Computed values

Cu Σ5 (001) twist GB (fcc) with Ni (solute on the Cu site 2.8 Å away from the interface plane, boundary area of 0.64 nm² per solute atom) was studied in DFT-r2SCAN (remark: this method missed its lab check), where its segregation energy relative to a substitutional site in bulk Cu (negative = favorable segregation) equals 0.01 eV.